First-principles data

Within r2SCAN meta-GGA, ZnBe3S2Se2 (space group R3m) (-4.5% biaxial strain in the (0001) plane) is found to have a strain energy of 43.07 meV/atom and a direction-averaged in-plane stress σip (positive for tension) of -9.666 GPa.
Within DFT (PBEsol), TiWC (space group P-3m1) (remark: without LO-TO splitting) is found to have a highest Γ-point phonon frequency of 680 cm-1.
aluminum sulfide (space group C2/m) was studied in DFT (PBEsol), where its volume per atom equals 17.7 Å3/atom.
In2YKI2Cl4 (space group P1) was studied in HSE06 hybrid DFT (remark: doubtful: the cell and its end members may not have kept one structure), where its formation energy referenced to the R3 phases of KYIn2Cl6 and KYIn2I6 equals 3.433 meV/atom.
Within HSE06 hybrid DFT, Ag3V (space group Pm-3m) (on the lattice of VPd3) is found to have a wavenumber of the lowest-lying optical phonon at the Brillouin zone centre (negative if imaginary) of 149.7 cm-1.
Within r²SCANh, Rb2SeCl4IBr (space group I4mm) (-1.2% biaxial strain in the (110) plane) is found to have a calculated smallest direct gap of 2.804 eV.
LaGaSe2 (space group R-3m) was studied in HSE06 hybrid DFT, where its calculated VBM–CBM gap equals 1.61 eV.
CaS (space group P63/mmc) was studied in DFT (PBEsol), where its calculated VBM–CBM gap equals 2.39 eV. As measured, CaS (Fm-3m) has a band gap of 4.4 eV (indirect).